Within RPBE-D3//r2SCAN+rVV10, SiMe3(NMe2) adsorbed on AlN(10-10), with one NH2 on each top Al and one H on each top N (coverage 1.08 per nm², intact) (remark: not checked against measurements) is found to have an energy of adsorption, negative when adsorption is favorable of -0.59 eV. Within r2SCAN+rVV10, trisilylamine adsorbed on fluorinated rutile TiO2(110), with 5.2 terminal F and 5.2 bridging F per nm² (coverage 0.87 per nm², intact) (remark: not checked against measurements; the gap nearly closes, so it's sensitive to the cell and method; depends on the slab's thickness; the surface is metastable, as it has a lower form; at best metastable, as a reacted form is lower in r2SCAN+rVV10) is found to have an energy of adsorption, negative when adsorption is favorable of -0.42 eV. Within RPBE-D3//r2SCAN+rVV10, EtOH adsorbed on bare zinc-blende ZnS(110) (coverage 0.82 per nm², intact) (remark: the same calculation in r2SCAN+rVV10 missed its lab check) is found to have an energy of adsorption, negative when adsorption is favorable of -0.88 eV. Within r2SCAN+rVV10//rev-vdW-DF2, Ni(EtCp)2 adsorbed on Al/Ni-terminated NiAl(110) precovered with 2.4 (EtCp) per nm² (1.64 nm² cell) (remark: the same calculation in rev-vdW-DF2 missed its lab check on clean surfaces; the search may have missed a lower arrangement of the layer) is found to have an Ead (negative = bound) of -0.96 eV and a shift in adsorption energy vs. the clean surface (positive if weaker) of 0.07 eV.